Formula & Space group & System & Functional & F adsorption energy with the functional used in this calculation [eV] \\
\hline
rhombohedral magnesium hafnate & R-3 & (01-12)-oriented surface & r²SCAN & 0.01 \\
monoclinic GaAlO3 & C2/m & (100) surface, slab: large & r²SCAN & 2.47 \\